First-principles data

Formula, Space group, System, measured, Theory, Remark, Ionisation energy [eV]
In2Ga3P5 (100), "Imm2, orthorhombic", film thickness 6.0 Å, -, PBE+D3(BJ), -, 5.39
Cd3Hg2S4Se (11-20), "R3m, rhombohedral", film thickness 8.5 Å, -, GGA-PBE, -, 5.78
Mg3Zn2O5 (100), "C2/m, monoclinic", film thickness 17.5 Å, -, GGA-PBE, -, 4.26
cubic BAs, F-43m, "(110) surface, 10.2 Å film", -, GGA-PBE, -, 5.15
MgZr2O5, Cmcm, "(001) surface, 5.2 Å film", -, PW91, -, 5.49
BiSbSe3, "R3m, rhombohedral", "2D sheet, N = 2 layers", -, HSE, doubtful, 5.58
Al6As4SbP (010), "Cm, monoclinic", film thickness 6.1 Å, -, DFT-LDA, -, 5.22
GaAlAsSb (11-20), "P3m1, trigonal", film thickness 8.4 Å, -, GGA-PBEsol, -, 5.11
wurtzite GaP, P63mc, "(11-20) surface, 15.3 Å film", GaP (F-43m): ionisation energy 6.01 eV, optB88-vdW, -, 5.34
lanthanum lutetium oxide (010), "P21/m, monoclinic", film thickness 3.8 Å, -, GGA-PBE, -, 4.72
SiGe, Imm2, "(010) surface, 3.9 Å film, hydrogen-capped", -, HSE06@PBE, -, 5.35
C, Fd-3m, "(110) surface, 5.0 Å film, hydrogen-capped", -, GGA-PBEsol, -, 3.49
InScO3 (001), "C2/m, monoclinic", film thickness 13.1 Å, -, GGA-PBEsol, -, 6.50
In5PAs4 (100), "I-4m2, tetragonal", film thickness 4.3 Å, -, DFT-LDA, -, 5.24
As2Se3, -, "S substituting for Se (site 3 of 3) in a sheet, 1 in 18", -, HSE, -, 5.64
MgHgZn2O4 (11-20), "P3m1, trigonal", film thickness 6.7 Å, -, r²SCAN, -, 5.93